Relaxed structures from a DFT study of a Mo vacancy near the interface of amorphous HfO2 on monolayer MoS2

They can include metastable forms and reference structures, such as a clean host or a free molecule. Learned potentials proposed many of the starting structures, and made any amorphous part.

A periodic cell (H16Hf92Mo31O192S64, net moment 2 μB), relaxed in HSE06+D3(BJ):
395
Lattice="12.6898 10.9897 0 -12.6898 10.9897 0 0 0 19.6023" pbc="T T T"
S 10.607 10.269 1.189
S 2.869 18.078 1.268
S -0.915 1.019 1.407
S 7.766 12.102 1.414
S -1.355 17.904 1.445
S -3.049 3.652 1.533
S -1.476 6.297 1.525
S 7.979 7.013 1.471
S 6.104 9.533 1.47
S 4.573 12.247 1.517
S 1.538 12.289 1.492
S 6.305 14.897 1.549
S -0.004 15.004 1.498
S -3.106 15.266 1.542
S 0.715 20.4 1.519
S 0.267 3.706 1.612
S -4.724 6.447 1.621
S 1.59 6.683 1.626
S 4.677 6.825 1.616
S -7.736 7.032 1.553
S -3.082 8.998 1.603
S -5.975 9.411 1.575
S 2.972 9.495 1.56
S -1.746 12.309 1.641
S -4.928 12.576 1.555
S 3.109 14.988 1.575
S -6.248 15.332 1.552
S 3.389 3.985 1.681
S -0.258 9.552 1.67
S -6.996 12.429 1.657
S -8.993 9.998 1.752
S -10.383 12.083 1.785
Mo 9.034 10.685 2.864
Mo 7.727 8.808 2.995
Mo 6.145 11.307 3.026
Mo 7.939 13.906 3.012
Mo 0.142 16.761 3.029
Mo -3.062 17.13 3.013
Mo -1.036 19.736 2.966
Mo -1.403 2.772 3.067
Mo -3.076 5.447 3.09
Mo 0.117 5.553 3.129
Mo -6.362 5.661 3.139
Mo 6.391 6.088 3.11
Mo -1.564 8.012 3.133
Mo 1.455 8.568 3.122
Mo 4.589 8.641 3.109
Mo -12.076 11.106 3.147
Mo 3.022 11.334 3.102
Mo 0.048 11.573 3.119
Mo 4.731 14.026 3.087
Mo 1.544 14.051 3.104
Mo -1.66 14.264 3.1
Mo -4.703 14.536 3.124
Mo 2.49 16.747 3.094
Mo 2.267 19.616 3.118
Mo 1.918 2.933 3.215
Mo 3.206 5.837 3.181
Mo -4.644 8.259 3.194
Mo -7.558 8.803 3.218
Mo -2.173 10.468 3.163
Mo -5.781 11.023 3.231
Mo -7.58 14.339 3.209
S 7.873 12.032 4.499
S -1.383 17.947 4.51
S -3.092 3.603 4.574
S 8.066 7.089 4.593
S -0.233 9.556 4.559
S 6.204 9.565 4.635
S 10.444 10.124 4.59
S -10.348 11.997 4.639
S 4.642 12.223 4.626
S -1.785 12.355 4.625
S 6.364 14.808 4.61
S 3.136 14.989 4.622
S 0.002 15.082 4.646
S -3.077 15.37 4.621
S 0.588 20.294 4.63
S 0.173 3.694 4.652
S -1.513 6.248 4.694
S -4.688 6.369 4.657
S 1.559 6.709 4.67
S 4.749 6.869 4.667
S 2.994 9.507 4.659
S -9.062 9.836 4.681
S 11.512 11.953 4.677
S 1.548 12.306 4.715
S -6.168 15.411 4.74
S 3.396 4.024 4.761
S -7.748 6.93 4.839
S -3.03 8.948 4.758
S -6.963 12.474 4.8
S -4.888 12.656 4.792
S -5.962 9.372 4.875
S 2.836 18.035 4.949
O -10.446 12.071 6.168
H -3.585 10.107 6.619
H -1.28 8.008 6.657
H 9.044 9.963 6.693
H -1.076 18.361 6.73
H -3.585 3.316 7.092
H -3.576 14.461 7.145
O -0.485 7.865 7.176
O 11.995 10.541 7.228
O -0.628 10.776 7.212
O -3.387 10.745 7.306
O 9.229 10.654 7.327
O 2.65 13.047 7.277
O -0.329 18.443 7.334
O -0.611 2.497 7.369
H -6.26 5.43 7.447
Hf -1.863 12.236 7.443
O -0.511 13.604 7.413
H -6.314 16.417 7.401
O 6.829 6.276 7.521
Hf 10.821 12.049 7.47
O -5.826 6.285 7.578
O 3.599 6.572 7.596
O 1.731 15.719 7.661
O 3.775 17.579 7.719
O -8.317 9.848 7.831
O 4.469 9.779 7.819
O -7.282 14.915 7.801
O 5.472 14.855 7.829
O 1.42 4.871 7.892
O 2.08 9.856 7.923
O 9.015 13.754 7.883
O -3.641 13.854 7.896
O -10.694 9.761 7.976
Hf 3.615 4.669 8.163
Hf -9.582 11.587 8.195
O -7.464 12.133 8.192
O 5.355 12.059 8.25
O 2.812 2.745 8.268
Hf -0.002 6.176 8.277
Hf 3.295 11.529 8.32
Hf 3.725 15.681 8.314
O -1.435 4.873 8.375
Hf 1.172 13.813 8.39
O -1.57 15.999 8.395
Hf 0.092 20.212 8.396
O 7.677 8.906 8.537
O -5.02 8.997 8.466
Hf 0.16 9.521 8.455
Hf 0.784 3.008 8.643
Hf -9.328 8.245 8.632
Hf 3.342 8.231 8.561
Hf -6.008 13.605 8.637
Hf 6.763 13.578 8.635
Hf 0.224 16.778 8.585
Hf 6.138 10.191 8.838
Hf -6.612 10.269 8.771
O 1.295 7.679 8.933
O 1.414 18.482 9.093
O 1.129 1.108 9.212
O -5.101 11.695 9.171
Hf 7.282 6.955 9.257
Hf -5.346 7.072 9.256
Hf -3.442 10.034 9.337
O 7.669 11.615 9.253
O 1.163 12.023 9.304
O -3.418 6.352 9.379
O -1.836 8.811 9.411
Hf 9.247 9.984 9.418
O 10.607 11.639 9.389
O -2.113 11.688 9.364
O -1.841 19.766 9.416
O 5.345 7.965 9.538
O -7.262 8.075 9.545
O -3.497 17.388 9.489
Hf -2.945 4.321 9.621
O 3.106 14.146 9.632
O 7.64 15.343 9.576
O -5.126 15.386 9.569
Hf -2.973 15.369 9.631
O 0.689 15.204 9.912
O 3.781 5.146 10.129
O -9.411 11.179 10.21
O 3.86 16.482 10.211
O -0.291 6.39 10.304
O 3.338 11.106 10.311
O -1.259 3.131 10.425
O 0.594 9.687 10.449
O 0.572 20.692 10.353
O 1.176 3.743 10.491
O -6.65 13.512 10.503
O 6.166 13.488 10.521
O -0.35 17.504 10.476
O -1.463 14.16 10.592
O 3.099 8.091 10.653
O -9.492 8.297 10.734
O -6.776 10.568 10.708
O -4.098 8.468 10.807
O 5.983 10.514 10.774
Hf -2.359 7.286 10.898
O 8.612 8.527 10.89
O -4.017 13.601 10.966
O 8.829 13.645 10.959
Hf -2.33 18.295 10.961
O -6.06 6.206 11.064
O 6.533 6.165 11.083
Hf 0.998 7.842 11.141
Hf -11.364 11.486 11.138
Hf 4.645 6.854 11.243
O -3.707 10.887 11.236
Hf 1.344 11.488 11.219
Hf 0.999 18.927 11.184
Hf -7.931 6.982 11.264
O 9.093 10.918 11.312
Hf -2.252 12.515 11.262
Hf 10.526 12.524 11.267
O -2.248 5.253 11.353
Hf -5.461 12.036 11.384
Hf 7.308 12.013 11.396
O -2.29 16.299 11.403
Hf 3.119 14.956 11.493
Hf -5.765 15.114 11.57
Hf 6.999 15.129 11.563
Hf -0.349 15.633 11.644
Hf 2.93 3.963 11.668
Hf -0.296 4.629 11.69
Hf -8.516 10.197 11.782
Hf 4.235 10.201 11.874
O 1.633 5.547 12.013
O 1.66 16.36 11.982
O -0.899 8.104 12.062
O 1.957 13.262 12.119
O -0.902 19.24 12.136
O -0.446 0.765 12.183
O 2.167 2.118 12.244
O -0.501 11.747 12.154
O 5.074 15.167 12.313
O 5.267 8.495 12.41
O -10.467 10.229 12.449
O -7.693 15.185 12.356
O -7.339 8.613 12.458
O 2.297 10.244 12.5
Hf -4.277 9.276 12.718
Hf 8.453 9.278 12.779
O -4.328 4.669 13.024
O -3.256 7.366 12.958
O 1.636 7.903 13.018
O -7.957 11.586 12.986
O 4.761 11.645 12.998
O -5.673 13.393 13.006
O 7.105 13.387 13.005
O -4.386 15.663 13.021
O -3.236 18.37 13.014
O 1.701 18.849 13.011
O 3.881 6.478 13.135
O 7.298 10.844 13.146
O -5.392 10.859 13.136
O 3.946 17.503 13.117
O -2.746 12.663 13.245
O -0.137 3.528 13.347
O 10.016 12.692 13.253
O -2.565 9.804 13.439
O -0.221 14.557 13.374
O 10.128 9.821 13.556
O 2.862 4.067 13.721
O -0.339 6.11 13.692
O 2.959 14.999 13.694
O -0.332 17.134 13.652
Hf 1.898 6.108 14.043
Hf -1.489 7.937 14.022
Hf 1.959 17.045 13.98
Hf 11.339 11.343 14.146
Hf -1.358 11.352 14.09
Hf 1.483 13.583 14.147
Hf -1.451 18.924 14.081
Hf 1.514 2.503 14.205
O 6.171 5.94 14.216
O -6.487 5.958 14.187
Hf 5.156 7.712 14.299
Hf -7.487 7.754 14.306
O 7.318 8.296 14.347
Hf -3.99 14.005 14.252
Hf 8.743 14.005 14.273
Hf -4.461 6.281 14.393
O -5.329 8.308 14.359
Hf 1.752 9.46 14.369
O -0.284 9.595 14.446
Hf -6.629 11.87 14.41
Hf 6.108 11.896 14.425
Hf 4.818 15.467 14.448
Hf -4.47 17.269 14.402
Hf 1.782 20.418 14.367
Hf 4.781 4.486 14.472
O -0.25 20.585 14.52
O -10.772 11.481 14.708
O 1.864 11.519 14.657
O -8.966 9.07 14.831
O 3.704 9.072 14.814
O -2.502 6.196 15.133
O -7.76 13.481 15.112
O 4.972 13.48 15.114
O -2.527 17.163 15.145
Hf -0.949 4.783 15.249
Hf -0.955 15.769 15.166
O -0.085 12.731 15.319
O 1.108 15.539 15.317
O 1.505 18.516 15.35
O -0.059 1.705 15.357
O -2.295 3.254 15.441
O 1.091 4.557 15.38
O 1.428 7.558 15.386
O -2.337 14.253 15.417
O -4.677 4.527 15.499
O 3.582 5.868 15.485
O -5.011 12.787 15.498
O 7.734 12.762 15.519
O -4.702 15.524 15.506
O 3.605 16.822 15.459
O -6.815 10.291 15.624
O 5.877 10.307 15.607
O -2.524 8.705 15.834
O -2.343 11.519 15.761
O 10.375 11.505 15.833
O -2.539 19.688 15.906
O 2.426 2.571 16.123
O 2.425 13.564 16.096
O -7.267 7.805 16.34
O 5.384 7.816 16.333
O -0.527 17.508 16.419
O -0.543 6.464 16.537
O -4.66 6.939 16.464
O 8.007 6.967 16.477
Hf 7.192 8.912 16.547
Hf -5.464 8.9 16.586
O -10.866 9.64 16.646
O 1.797 9.667 16.631
O -7.252 15.497 16.579
O 5.47 15.494 16.554
Hf 1.442 11.7 16.702
Hf -8.623 9.486 16.836
Hf 4.033 9.492 16.824
Hf -11.224 11.663 16.75
Hf -1.296 13.069 17.006
Hf -1.274 2.037 17.064
Hf -2.354 7.127 17.114
O -4.444 10.532 17.096
Hf -8.286 13.427 17.089
Hf 4.402 13.417 17.071
O -0.689 15.051 17.134
Hf -2.32 18.099 17.136
O -0.69 4.02 17.205
O 8.256 10.477 17.167
Hf 1.011 18.692 17.236
Hf 1.389 3.959 17.335
Hf -5.303 5.055 17.323
Hf 0.977 7.715 17.281
Hf -2.265 10.195 17.309
O -9.172 11.5 17.297
O 3.503 11.505 17.272
Hf 1.391 14.958 17.287
Hf -5.318 16.066 17.322
Hf 10.452 10.151 17.402
O -0.459 11.109 17.371
O 12.255 11.084 17.439
Hf 3.98 16.946 17.429
Hf 3.954 5.976 17.465
Hf -4.772 12.545 17.467
Hf 7.933 12.508 17.502
O 3.205 7.907 17.792
O 1.805 16.888 17.849
O 3.247 18.871 17.768
O 1.804 5.908 17.872
O -0.91 8.471 17.928
O -6.715 12.541 17.885
O 5.98 12.53 17.867
O -0.844 19.432 17.924
O 0.74 2.167 18.022
O 3.418 3.98 18.041
O 0.707 13.185 17.984
O 3.427 14.965 18.005
O -6.878 9.477 18.121
O 5.784 9.492 18.086
O -2.784 12.254 18.138
O -4.719 14.421 18.114
O 8.003 14.396 18.102
O -3.347 5.648 18.21
O -3.559 8.546 18.215
O 9.925 12.233 18.208
O -3.367 16.637 18.2
O 9.258 8.516 18.361
H 5.957 10.377 18.432
O -6.855 6.016 18.493
O 5.828 6.071 18.497
H -6.717 10.36 18.477
H -2.96 4.892 18.659
H -3.013 15.888 18.685
H -6.752 6.634 19.227
H 5.991 6.737 19.169
H -3.608 8.467 19.173
H 9.142 8.287 19.285

A periodic cell (H16Hf92Mo31O192S64, charge -1, net moment 1 μB), relaxed in HSE06+D3(BJ):
395
Lattice="12.6898 10.9897 0 -12.6898 10.9897 0 0 0 19.6023" pbc="T T T"
S -5.003 6.986 1.522
S -1.808 6.969 1.509
S 1.383 6.97 1.547
S 7.739 7.005 1.521
S -9.752 9.581 1.542
S -0.197 9.726 1.502
S 2.975 9.732 1.538
S -3.409 9.751 1.526
S 9.328 9.766 1.544
S 1.385 12.45 1.544
S -4.944 12.509 1.538
S -1.773 12.474 1.547
S 7.706 12.476 1.535
S -3.336 15.218 1.538
S -0.19 15.171 1.537
S 6.125 15.193 1.545
S -1.772 17.949 1.51
S 1.375 17.875 1.531
S -0.17 20.722 1.535
S -3.368 4.217 1.567
S -0.207 4.234 1.552
S 2.99 4.238 1.606
S 4.543 7.01 1.575
S 6.133 9.745 1.558
S -6.637 9.786 1.587
S 4.537 12.462 1.553
S 10.903 12.497 1.572
S -8.048 12.595 1.594
S 2.962 15.17 1.565
S -6.502 15.279 1.557
S 4.525 17.926 1.573
S -10.975 12.292 2.152
Mo -1.798 8.809 3.026
Mo -1.766 19.783 3.042
Mo -0.314 0.528 3.135
Mo -1.78 3.329 3.124
Mo -6.555 6.035 3.075
Mo -3.405 6.08 3.057
Mo -0.23 6.079 3.078
Mo 2.979 6.086 3.111
Mo 6.173 6.116 3.083
Mo -8.201 8.756 3.102
Mo -5.013 8.823 3.055
Mo 1.378 8.808 3.058
Mo 4.555 8.829 3.095
Mo 7.732 8.825 3.061
Mo -0.202 11.533 3.072
Mo 2.957 11.546 3.093
Mo -6.536 11.648 3.101
Mo -3.371 11.569 3.062
Mo 6.13 11.561 3.09
Mo 9.288 11.586 3.085
Mo -4.92 14.345 3.075
Mo -1.772 14.296 3.091
Mo 1.38 14.264 3.101
Mo 4.549 14.279 3.098
Mo 7.712 14.298 3.077
Mo -8.045 14.373 3.128
Mo -0.209 16.996 3.066
Mo 2.955 16.986 3.095
Mo -3.364 17.062 3.053
Mo 1.385 19.695 3.065
Mo 1.351 3.452 3.154
S -10.976 12.305 4.187
S -3.397 9.702 4.545
S -3.404 4.26 4.615
S -4.988 7 4.597
S -1.834 7.005 4.578
S 1.368 6.999 4.617
S 4.576 7.008 4.633
S 7.762 7.014 4.605
S -9.767 9.567 4.62
S -0.213 9.691 4.573
S 2.949 9.716 4.622
S 6.154 9.731 4.628
S 9.331 9.708 4.558
S -6.602 9.762 4.61
S -1.8 12.448 4.616
S 1.359 12.43 4.622
S -4.917 12.512 4.615
S 4.543 12.455 4.637
S 7.699 12.484 4.628
S -3.347 15.249 4.617
S -0.2 15.199 4.629
S 2.97 15.176 4.648
S 6.14 15.21 4.621
S -6.461 15.305 4.633
S 1.363 17.882 4.621
S 4.553 17.908 4.623
S -1.792 17.958 4.576
S -0.182 20.646 4.6
S -0.237 4.296 4.679
S 3.018 4.271 4.672
S 10.841 12.479 4.673
S -7.989 12.609 4.673
H -3.652 10.128 6.658
H 9.034 10.13 6.67
H -1.379 7.437 6.893
H -1.377 18.418 6.882
H -3.687 3.406 7.14
O -10.311 12.937 7.139
H -3.66 14.399 7.135
O 2.483 13.031 7.234
O -0.81 10.665 7.265
O 11.871 10.672 7.271
O -3.55 10.788 7.348
O -0.638 13.566 7.349
O -0.667 2.593 7.35
O -0.539 7.518 7.353
O 9.13 10.791 7.36
H -6.395 16.426 7.428
H 6.291 16.422 7.437
O -0.543 18.504 7.352
Hf -1.977 12.191 7.535
Hf 10.701 12.192 7.548
O 1.583 4.761 7.604
O -5.967 6.291 7.556
O 6.713 6.301 7.554
O 3.616 6.641 7.628
O 1.581 15.752 7.623
O 3.624 17.598 7.649
O -8.41 9.799 7.825
O 4.288 9.807 7.828
O -7.382 14.885 7.791
O 5.318 14.87 7.805
O -3.732 13.809 7.899
O 8.936 13.808 7.906
O -10.812 9.775 7.963
O 1.886 9.785 7.959
Hf 1.027 2.849 8.302
Hf 3.582 4.756 8.264
O -1.693 5.016 8.344
Hf -9.629 11.498 8.291
Hf 3.078 11.511 8.32
O -7.554 12.084 8.255
O 5.156 12.083 8.264
Hf 1.03 13.847 8.343
Hf 3.582 15.712 8.285
O -1.697 16.003 8.34
Hf -0.049 9.291 8.396
Hf -0.057 20.279 8.392
O -5.147 8.987 8.483
O 7.544 8.987 8.489
Hf 0.089 5.821 8.563
Hf -9.463 8.224 8.618
Hf 3.23 8.238 8.63
Hf -6.133 13.581 8.646
Hf 0.084 16.812 8.564
Hf 6.576 13.582 8.664
Hf -6.735 10.227 8.831
Hf 5.96 10.224 8.847
O 1.274 7.521 9.06
O 1.27 18.507 9.062
O -5.214 11.667 9.236
O 1.031 1.129 9.299
Hf -5.502 7.059 9.257
Hf 7.187 7.06 9.256
O 7.482 11.663 9.256
O 1.046 12.104 9.3
O -3.605 6.424 9.438
O -1.999 8.841 9.4
Hf -3.601 10.059 9.393
Hf 9.089 10.057 9.406
O -2.243 11.706 9.431
O 10.444 11.704 9.446
O -3.609 17.411 9.441
O -2.001 19.826 9.403
O 2.954 3.201 9.535
Hf -3.086 4.404 9.605
O -7.41 8.079 9.562
O 5.278 8.084 9.569
O 2.949 14.193 9.593
O -5.215 15.351 9.558
Hf -3.089 15.389 9.6
O 7.479 15.357 9.571
O 0.553 4.252 9.88
O 0.537 15.242 9.883
O 3.688 5.538 10.158
O 3.704 16.515 10.178
O -9.547 11.159 10.308
O 3.157 11.156 10.324
O 0.416 20.702 10.345
O -0.495 6.543 10.446
O 0.426 9.708 10.351
O -6.754 13.52 10.516
O 5.945 13.521 10.531
O -0.495 17.534 10.452
O -1.595 3.189 10.587
O -1.599 14.177 10.587
O 3.044 19.274 10.74
O 3.044 8.282 10.752
O -4.247 8.535 10.848
O -6.916 10.566 10.765
O 5.778 10.565 10.781
Hf -2.48 7.347 10.93
O 8.442 8.535 10.854
Hf -2.481 18.333 10.933
O -4.149 13.62 11.032
O 8.544 13.621 11.039
O -6.213 6.21 11.073
O 6.473 6.207 11.065
Hf 0.866 7.946 11.172
Hf -11.532 11.506 11.18
Hf 1.163 11.504 11.19
Hf 0.863 18.944 11.169
Hf 4.602 6.966 11.288
O -3.828 10.923 11.302
O 8.867 10.922 11.318
Hf -2.395 12.548 11.317
Hf 10.298 12.551 11.327
Hf 4.605 17.965 11.281
Hf 2.94 3.972 11.429
O -2.43 5.341 11.371
Hf -5.6 12.047 11.418
Hf 7.095 12.045 11.433
O -2.433 16.328 11.371
Hf 2.961 14.965 11.466
Hf -5.851 15.137 11.55
Hf -0.491 4.666 11.624
Hf 6.847 15.138 11.563
Hf -0.494 15.656 11.631
Hf -8.665 10.192 11.843
Hf 4.032 10.186 11.862
O 1.511 5.396 11.959
O 1.512 16.372 11.97
O 1.795 2.29 12.084
O -1.053 8.255 12.119
O 1.799 13.273 12.1
O -1.055 19.247 12.122
O -0.648 0.761 12.197
O -0.649 11.749 12.189
O 4.877 4.234 12.27
O 4.897 15.209 12.301
O -7.483 8.596 12.478
O 5.212 8.587 12.482
O -10.629 10.225 12.473
O 2.066 10.228 12.482
Hf -4.421 9.296 12.757
Hf 8.273 9.295 12.765
O -4.491 4.672 13.04
O -3.406 7.395 12.986
O 1.518 7.868 13.023
O -8.142 11.606 13.039
O -5.834 13.414 13.037
O -4.5 15.665 13.03
O -3.406 18.384 12.99
O 1.521 18.855 13.018
O 3.764 6.53 13.132
O 4.552 11.606 13.051
O 6.867 13.409 13.053
O 3.768 17.516 13.127
O -5.558 10.869 13.167
O 7.135 10.866 13.18
O -2.876 12.675 13.297
O 9.818 12.676 13.308
O -0.369 3.579 13.359
O -0.372 14.565 13.362
O -2.729 9.828 13.516
O 9.964 9.827 13.525
O -0.487 17.137 13.65
O 2.79 4.014 13.668
O -0.484 6.149 13.657
O 2.798 14.998 13.688
Hf 1.791 6.059 13.977
Hf -1.626 7.942 14.047
Hf 1.796 17.049 13.978
Hf 1.33 2.59 14.132
Hf -1.498 11.342 14.129
Hf 11.196 11.34 14.136
Hf 1.329 13.578 14.138
Hf -1.623 18.93 14.052
O -6.652 5.952 14.192
O 6.034 5.951 14.182
Hf -7.659 7.738 14.32
Hf 5.03 7.735 14.327
Hf -4.141 14.007 14.273
Hf 8.552 14.004 14.289
Hf 4.645 4.469 14.43
Hf -4.618 6.286 14.398
O -5.496 8.311 14.379
O 7.191 8.31 14.386
Hf 1.611 9.437 14.378
Hf -6.782 11.878 14.438
Hf 5.914 11.878 14.448
Hf 4.655 15.455 14.446
Hf -4.621 17.274 14.396
Hf 1.615 20.427 14.372
O -0.423 9.586 14.521
O -0.421 20.572 14.527
O -10.984 11.515 14.653
O 1.709 11.513 14.663
O -9.122 9.09 14.83
O 3.567 9.089 14.83
O -2.668 6.181 15.132
O -7.89 13.492 15.123
O 4.804 13.487 15.14
O -2.672 17.17 15.131
Hf -1.103 4.778 15.176
Hf -1.107 15.768 15.168
O -0.231 1.754 15.341
O 0.953 4.547 15.315
O -0.233 12.74 15.336
O 0.951 15.538 15.313
O 1.353 7.524 15.367
O -2.488 14.262 15.443
O 1.357 18.515 15.362
O -2.485 3.273 15.455
O -4.856 4.536 15.513
O 3.447 5.827 15.46
O -5.147 12.772 15.521
O 7.542 12.775 15.542
O -4.856 15.525 15.505
O 3.45 16.815 15.463
O -6.97 10.301 15.661
O 5.718 10.299 15.665
O -2.485 11.518 15.805
O 10.207 11.518 15.811
O -2.709 8.703 15.873
O 9.973 8.705 15.878
O 2.273 2.578 16.092
O 2.272 13.566 16.1
O -7.435 7.804 16.341
O 5.249 7.801 16.353
O -0.682 17.506 16.435
O -0.681 6.502 16.452
O -4.823 6.942 16.474
O 7.86 6.941 16.476
Hf -5.613 8.899 16.576
Hf 7.073 8.898 16.583
O -11.028 9.664 16.628
O 1.659 9.662 16.632
O -7.388 15.502 16.578
O 5.302 15.498 16.591
Hf -11.39 11.696 16.702
Hf 1.295 11.696 16.706
Hf -8.781 9.498 16.839
Hf 3.902 9.497 16.84
Hf -1.443 2.07 17.033
Hf -1.447 13.064 17.026
Hf -2.487 7.114 17.113
Hf -8.441 13.434 17.085
Hf 4.244 13.43 17.096
O -0.839 15.052 17.145
Hf -2.487 18.104 17.113
O -0.829 4.051 17.153
Hf 0.848 7.708 17.244
O -4.592 10.511 17.151
O 8.093 10.512 17.161
Hf 0.849 18.702 17.238
Hf 1.244 3.964 17.286
Hf -5.471 5.071 17.329
Hf -2.406 10.18 17.35
O -9.333 11.509 17.277
O 3.351 11.508 17.292
Hf 1.236 14.958 17.283
Hf -5.47 16.056 17.324
Hf 3.817 5.971 17.437
Hf 10.284 10.178 17.354
O -0.598 11.107 17.398
O 12.092 11.109 17.403
Hf 3.814 16.961 17.438
Hf -4.924 12.532 17.491
Hf 7.763 12.533 17.511
O 1.656 5.902 17.841
O 3.071 7.899 17.788
O 1.65 16.893 17.838
O 3.071 18.883 17.769
O -1.038 8.456 17.921
O -6.865 12.56 17.879
O 5.816 12.554 17.913
O -1.04 19.447 17.92
O 0.585 2.19 18.016
O 3.267 3.982 18.029
O 0.561 13.188 17.998
O 3.261 14.97 18.032
O -7.023 9.397 18.136
O 5.654 9.433 18.136
O -4.838 14.417 18.112
O 7.839 14.42 18.127
O -3.509 5.661 18.22
O -2.925 12.246 18.178
O 9.762 12.25 18.184
O -3.511 16.651 18.218
O -3.666 8.518 18.266
O 9.022 8.517 18.271
O -7.012 6.079 18.506
O 5.676 6.061 18.51
H 5.84 10.293 18.53
H -6.835 10.215 18.606
H -3.145 4.893 18.668
H -3.145 15.882 18.66
H -6.861 6.844 19.067
H 5.827 6.788 19.117
H -3.777 8.377 19.207
H 8.912 8.363 19.211
